ordered AlAs₀.₅Sb₀.₅(112̄0) [#160], film 10.4 angstroms in thickness | WC (remark: doubtful: it includes the strain energy of another functional's geometry) | surface energy per unit area: 0.6 J m-2
Pd-Ni compound Pd₂Ni₅ [#12], (100) surface, film 8.3 angstroms in thickness | LDA | surface energy per unit area: 2.4 J m-2
vanadium germanide VGe₂ [#180], (0001) surface, film 10.9 angstroms in thickness | LDA (remark: doubtful: it includes the strain energy of another functional's geometry) | surface energy per unit area: 1.9 J m-2
α-Ga₂O₃(0001) [#167], film 4.5 angstroms in thickness | rVV10 (remark: doubtful: it includes the strain energy of another functional's geometry) | surface energy per unit area: 1.4 J m-2
Co-Fe compound CoFe [#166], (112̄0) surface, film 3.8 angstroms in thickness | PET-OMat-S (machine-learned potential) | surface energy per unit area: 2.4 J m-2
Pt [Fm-3m], (001) surface, 21.8 Å film | MEAM (force field) | surface energy per unit area: 2.3 J m-2 [experiment: Pt (Fm-3m): mean surface energy 2.28 J/m² (polycrystal)]
hexagonal close-packed Al(101̄0), film 4.9 angstroms in thickness | PBEsol | surface energy per unit area: 0.9 J m-2 [experiment: Al (phase not stated): mean surface energy 1.08 J/m² (at melting point)]
tantalum vanadium oxide TaVO₅ [#11], (010) surface, film 7.4 angstroms in thickness | PBEsol | surface energy per unit area: 0.6 J m-2
Pb2SSe [C2/m], (010) surface, 6.3 Å film | LDA | surface energy per unit area: 0.7 J m-2
ordered Cd₀.₅Zn₀.₅Se(112̄0) [#160], film 8.4 angstroms in thickness | LDA (remark: doubtful: it includes the strain energy of another functional's geometry) | surface energy per unit area: 0.4 J m-2
potassium nickel selenide KNi₂Se₂ [#139], (100) surface, film 7.8 angstroms in thickness | SevenNet-l3i5 (machine-learned potential) | surface energy per unit area: 0.3 J m-2
iridium telluride IrTe₂ [#12], (100) surface, film 10.0 angstroms in thickness | r2SCAN (remark: doubtful: it includes the strain energy of another functional's geometry) | surface energy per unit area: 0.6 J m-2
Ag2NiSn [Pmn21], (100) surface, 4.6 Å film | PET-OMat-S (machine-learned potential) | surface energy per unit area: 0.7 J m-2
indium gallium aluminum arsenide InGaAlAs₃ [#156], (112̄0) surface, film 8.2 angstroms in thickness | PBEsol+D3 (remark: doubtful: it includes the strain energy of another functional's geometry) | surface energy per unit area: 0.8 J m-2
W-Mo compound W₅Mo [#65], (010) surface, film 6.8 angstroms in thickness | SevenNet-0 (machine-learned potential) | surface energy per unit area: 3.9 J m-2
copper tin phosphide CuSnP₂ [#122], (110) surface, film 7.9 angstroms in thickness | PBE | surface energy per unit area: 0.7 J m-2
AlBN₂(112̄0) [#156], film 5.7 angstroms in thickness | PW91 (remark: doubtful: it includes the strain energy of another functional's geometry) | surface energy per unit area: 0.9 J m-2
ordered Ga₀.₂Al₀.₈As(010) [#8], film 6.0 angstroms in thickness | optB88-vdW (remark: doubtful: it includes the strain energy of another functional's geometry) | surface energy per unit area: 0.9 J m-2
1T-PtTe₂(101̄0), film 3.5 angstroms in thickness | PET-MAD-S 1.6 (machine-learned potential) | surface energy per unit area: 0.3 J m-2
cassiterite (SnO₂), (001) surface, film 8.0 angstroms in thickness | r2SCAN | surface energy per unit area: 2.2 J m-2
titanium tantalum oxide TiTaO₄ [#109], (110) surface, film 9.5 angstroms in thickness | PBEsol | surface energy per unit area: 1.0 J m-2
ordered Hf₀.₅Ti₀.₅Si(100) [#31], film 3.7 angstroms in thickness | PBEsol | surface energy per unit area: 2.2 J m-2
Fe-Co compound Fe₄Co [#139], (001) surface, film 21.4 angstroms in thickness | r²SCAN+rVV10 (remark: doubtful: it includes the strain energy of another functional's geometry) | surface energy per unit area: 3.0 J m-2
LaLuO3 [Pnma], (001) surface, 11.6 Å film | MACE-MPA-0 (machine-learned potential) | surface energy per unit area: 1.2 J m-2
chalcopyrite CuAlSe2 [I-42d], (110) surface, 7.9 Å film | PET-OMat-S (machine-learned potential) | surface energy per unit area: 0.4 J m-2
Ti-Nb-Ru-Al compound TiNbRu₄Al₂ [#166], (112̄0) surface, film 10.7 angstroms in thickness | SevenNet-l3i5 (machine-learned potential) | surface energy per unit area: 2.2 J m-2
GaTa4Se8 [F-43m], (001) surface, 10.3 Å film | PET-OMat-S (machine-learned potential) | surface energy per unit area: 0.3 J m-2
InAlPAs(010) [#6], film 10.2 angstroms in thickness | PET-OMat-S+D3(BJ) (machine-learned potential) | surface energy per unit area: 0.8 J m-2
fcc Sn(110), film 3.4 angstroms in thickness | BLYP (remark: doubtful: it includes the strain energy of another functional's geometry) | surface energy per unit area: 0.1 J m-2 [experiment: Sn (I41/amd): mean surface energy 0.685 J/m² (in Sn vapour, wire stretching)]
hexagonal GeO₂(0001), film 9.5 angstroms in thickness | PBEsol | surface energy per unit area: 0.7 J m-2
Ga2Al3P4As [Cm], (010) surface, 3.9 Å film | revPBE (remark: doubtful: it includes the strain energy of another functional's geometry) | surface energy per unit area: 0.6 J m-2
ordered CdS₀.₅Se₀.₅(112̄0) [#166], film 6.0 angstroms in thickness | LDA (remark: doubtful: it includes the strain energy of another functional's geometry) | surface energy per unit area: 1.0 J m-2